Crystal & Space group & Case & Functional & Remark & Result \\
\hline
RuPt$_{12}$Pd$_{3}$ & P4/mmm, tetragonal & neutral C$_\text{i}$, supercell size: 32 atoms & DFT (PBEsol) & - & mean density of states in a window of roughly ±0.4 eV centred on E$_{F}$ 1.431 states/eV per atom \\
Fe$_{3}$PtNi$_{4}$ & I4/mmm, tetragonal & neutral Vac$_\text{Fe}$ (next to 2 Fe, 8 Ni and 2 Pt), relative to the pure elements, supercell of 32 atoms & r2SCAN meta-GGA & - & energy of formation 1.69 eV \\
LiCeCu$_{2}$P$_{2}$ & P$\bar{3}$m1, trigonal & (11$\bar{2}$0)-oriented surface, film thickness 4.0 Å & optPBE-vdW & - & magnetization M 0.17 μ_B/atom \\
Zr$_{3}$O$_{2}$ & R$\bar{3}$c, rhombohedral & (10$\bar{1}$1)-oriented surface, film thickness 6.9 Å & r2SCAN+D3(BJ) & - & calculated band gap 0.00 eV \\
Sr$_{2}$LaNbN$_{4}$ & Pmn2$_{1}$, orthorhombic & neutral Vac$_\text{N}$ (site 2 of 3), relative to the pure elements, supercell of 32 atoms & r2SCAN meta-GGA & - & energy of formation 3.49 eV \\
Zn$_{6}$S$_{5}$Te & C2, monoclinic & - & Stillinger-Weber (force field) & - & cell volume per atom 21.3 Å³ per atom \\
BaMgS$_{2}$ & - & slab model of the (001) surface, around 9 Å in thickness, indices relative to the ordered structure's axes, outermost Ba exchanged for Sr & HISS & - & E$_{vac}$ − E$_{VBM}$ 5.64 eV \\
Sn$_{4}$PtS$_{8}$Se$_{2}$ & P3m1, trigonal & As$_\text{Se}$ (next to 3 Pt), sublattice concentration 1/6 & r2SCAN+D3(BJ) & - & ΔE$_{sub}$ 0.85 eV \\
Pt$_{5}$Cu & P4/mmm, tetragonal & - & DFT (PBEsol) & - & cell volume per atom 14.4 Å³ per atom \\
RbK2Ag3C6 & #12 & - & MACE-MPA-0 (machine-learned potential) & - & K$_{0}$ 36 GPa \\
PbAl$_{2}$ZrO$_{6}$ & P$\bar{3}$m1, trigonal & - & r2SCAN+rVV10 & - & electron effective mass m* 1.55 m₀ \\
TiIrRhIn & I$\bar{4}$m2, tetragonal & - & SCAN+rVV10 & - & mean density of states in a window of roughly ±0.4 eV centred on E$_{F}$ 0.294 states/eV per atom \\
Ag$_{3}$CuZn$_{12}$ & P4/mmm, tetragonal & Cd$_\text{Zn}$ (site 2 of 5), dopant: Cd, 4.17% & MVS & - & mean density of states in a window of roughly ±0.4 eV centred on E$_{F}$ 0.260 states/eV per atom \\
ordered Al$_{0.5}$Ga$_{3.5}$C$_{3}$ & Pm, monoclinic & - & PBEsol+D3(BJ) & doubtful & electron effective mass m* 0.22 m₀ \\
Cs$_{2}$MgI$_{4}$ & I4/mmm, tetragonal & - & HSE06 hybrid DFT & - & calculated minimum direct band gap 3.831 eV \\
Fr$_{3}$K$_{2}$AgSbP & R3m, rhombohedral & - & r2SCAN meta-GGA & - & G$_{Hill}$ 7.51 GPa; E$_{VRH}$ 19.65 GPa; energy relative to the composition-weighted average of Fr$_{3}$K$_{2}$AgSb$_{2}$ and Fr$_{3}$K$_{2}$AgP$_{2}$ in their R$\bar{3}$m forms 0.978 meV/atom; polycrystalline Poisson's ratio ν (Hill average) 0.308; aggregate compressional wave velocity V$_{P}$ 2.275 km/s; isotropic aggregate V$_{S}$ 1.199 km/s \\